First-principles data

Crystal; Symmetry; Case; Method; Remark; Result
bare m-HfO₂(1̄11) surface; -; "surface O atom (bonded to 2 Hf, and to Al of the adsorbate; level with the adsorbate-free surface's top heavy atom) beside intact adsorbed AlMe3, coverage 0.76 per nm²"; r2SCAN on r2SCAN+rVV10 geometries; -; "Bader charge of O (ground state) -1.42 e; Bader charge of O (with the core hole, counting its charge) -0.85 e"
pristine Ir(111); -; "O atom (bonded to C and Ti, and to Ir of the surface; one of 3 alike) of intact adsorbed Ti(OMe)4, coverage 0.98 per nm²"; r2SCAN on r2SCAN+rVV10 geometries; -; "Bader charge of O (ground state) -1.11 e; Bader charge of O (with the core hole, counting its charge) -0.72 e; adsorbate's gain of Bader electrons with the core hole (which overstates the charge transfer) 0.59; range of the initial-state O 1s shifts over the like atoms (highest less lowest) 0.33 eV"
a-SiO₂ (4.1 F/nm²); -; "surface O atom (bonded to 2 Si, and to Hf of the adsorbate; 0.5 Å below the adsorbate-free surface's top heavy atom) beside intact adsorbed Hf(NEtMe)4, coverage 0.69 per nm²"; r2SCAN on r2SCAN+rVV10 geometries; "one small patch, and a learned potential made the glass; the surface is metastable, as it has a lower form"; "Bader charge of O (ground state) -1.59 e; Bader charge of O (with the core hole, counting its charge) -0.93 e"
hydroxylated α-Al₂O₃(0001) (15.3 bridging OH/nm²); -; "surface O atom (bonded to 2 Al, and to Al of the adsorbate; level with the adsorbate-free surface's top heavy atom) beside the adsorbed product of the step O-H* + AlBr3 → O-AlBr2* + HBr, coverage 0.73 per nm²"; r2SCAN on r2SCAN+rVV10 geometries; the product may have lower forms; "Bader charge of O (ground state) -1.65 e; Bader charge of O (with the core hole, counting its charge) -0.93 e"
h-boron nitride; P6₃/mmc; oxygen replacing nitrogen paired with silicon replacing boron, at the measured lattice, charge -2, atom: O with 2 B at 1.35 to 1.52 Å, part of the defect; r2SCAN; -; Bader charge of O (ground state) -1.59 e
(1̄11)-oriented monoclinic ZrO₂ after surface hydroxylation (4.5 × 10¹⁴ OH/cm² in bridging sites); -; "surface O atom (bonded to 3 Zr, and to Si of the adsorbate; 0.7 Å below the adsorbate-free surface's top heavy atom) beside intact adsorbed SiCl4, coverage 0.75 per nm²"; r2SCAN on r2SCAN+rVV10 geometries; "partly dissociated, with a bond stretched by over 18%; a bond of the surface opens"; "Bader charge of O (ground state) -1.50 e; Bader charge of O (with the core hole, counting its charge) -0.91 e"
hydroxylated h-La₂O₃(0001) with 10.0 OH nm⁻²; -; "surface O atom (bonded to O and 5 La; 3.4 Å below the adsorbate-free surface's top heavy atom) beside reacted Cl2 (split into 2 × Cl (on La)), coverage 0.83 per nm²"; r2SCAN on r2SCAN+rVV10 geometries; "one of several forms of this termination; the surface is metastable, as it has a lower form; other products may be lower"; Bader charge of O (ground state) -0.77 e